Computed values

## ordered Cs₀.₅K₀.₅OsF₆ (No. 166)
mBEEF results
volume: 16.9 Å³/atom

## FeAu₄, (101) surface slab, approx. thickness: 8 Å, orientation: {551} (parent cubic basis), substitution: Cu for outermost Au
PBEsol results
work function: 4.86 eV

## CdZn6Se7 (R3m), neutral Se vacancy (site 6 of 7), 42-atom cell, from the pure elements
r2SCAN+D3(BJ)-ATM results
remark: doubtful: it includes the strain energy of another functional's geometry
formation energy: 3.99 eV

## Sr₄Zn (No. 139)
PBEsol results
density of states within about 0.4 eV of the Fermi level: 1.085 states/eV per atom
shear modulus (Hill average): 11.27 GPa
Young's modulus (Hill average): 27.58 GPa
elastic constant C11: 38.57 GPa
elastic constant C12: 1.37 GPa
elastic constant C13: 10.61 GPa

## Ag₂Cr₂SiS₆ (No. 12), substitutional P impurity at the S site (3-fold site), substitution level 1/18
SCAN+rVV10 results
remark: not the ground state; doubtful: it includes the strain energy of another functional's geometry
substitution energy: 1.92 eV

## Pb3CdS2Se2 (R-3m), (11-20) surface, 8.3 Å film
HSE06 results
surface energy: 0.18 J/m2

## LaAg₃Zn₂ (No. 194)
PET-OMAD-S (machine-learned potential) results
bulk modulus: 75 GPa

## Sr₂CaZn₉ (100) surface (No. 12), 4.5 Å thick
PBEsol results
work function: 3.05 eV

## RhPt₂Sn₄ (No. 166)
HSE06 results
remark: doubtful: it includes the strain energy of another functional's geometry
formation energy: -0.60 eV/atom

## Au5AgGa2 (I4/mcm), neutral Ga vacancy, 32-atom cell, from the pure elements
r2SCAN+SOC results
remark: doubtful: it includes the strain energy of another functional's geometry
formation energy: 0.01 eV

## CoSn₂ (No. 140), substitutional Ni impurity at the Sn site, 25% Ni substitution
LDA results
density of states within about 0.4 eV of the Fermi level: 0.758 states/eV per atom

## Rb3Mn2Br7 (I4/mmm), neutral Rb vacancy (12-fold site), 24-atom cell
r2SCAN+rVV10 results
remark: not the ground state
net spin moment of the cell: 19 μB
largest spin moment on one atom: 4.480 μB

## W₂B (No. 140), substitutional F impurity at the B site, substitution level 1/8
PBEsol results
density of states within about 0.4 eV of the Fermi level: 0.599 states/eV per atom

## CrFe₂Ni₅ (No. 139)
MEAM (force field) results
volume: 11.3 Å³/atom

## KReClF₅ (No. 107)
r2SCAN results
remark: doubtful: the cell and its end members may not have kept one structure
energy of mixing from KReF6 and KReCl6 in the Fm-3m structure: -30.60 meV/atom

## wurtzite SiC, substitutional Cu impurity at the Si site, substitution level 1/36
r2SCAN results
remark: doubtful
net spin moment of the cell: 3 μB

## Mo3Si4 (I4/mmm), neutral Mo-on-Si antisite (10-fold site), 35-atom cell
LDA results
density of states within about 0.4 eV of the Fermi level: 0.334 states/eV per atom

## PtCu₂ (11-20) surface (No. 164), 5.3 Å thick
PBEsol results
density of states within about 0.2 eV of the Fermi level: 0.412 states/eV per atom

## ordered Ba₀.₅Sr₀.₅Zr₀.₅Ti₀.₅O₃ (No. 216)
rigid-ion Morse (force field) results
shear modulus (Hill average): 90.66 GPa
Young's modulus (Hill average): 231.2 GPa
highest zone-centre vibration of the computed cell: 890.1 cm⁻¹
Poisson's ratio (Hill average): 0.275
longitudinal speed of sound in a polycrystal: 7.166 km/s
transverse speed of sound in a polycrystal: 3.993 km/s

## Cs₂IrPdO₆ (No. 164)
HLE17 results
remark: not the ground state
largest spin moment on one atom: 1.416 μB

## Pb₂SnS₃ (010) surface (No. 59), 18.6 Å thick
PBEsol results
ionization energy: 4.14 eV

## ordered Rb₀.₅K₀.₅C (No. 62)
PBEsol results
calculated widest gap near the Fermi level: 3.613 eV
calculated gap between filled and empty levels: 3.613 eV

## ordered Sb₂S₀.₅Se₀.₅Te₂ (No. 8), freestanding sheet, 1L
LAK results
remark: doubtful
electron affinity: 3.89 eV

## Ti₂In₅ (No. 127), substitutional Mn impurity at the Ti site, substitution level 1/8
PBEsol results
substitution energy: 1.38 eV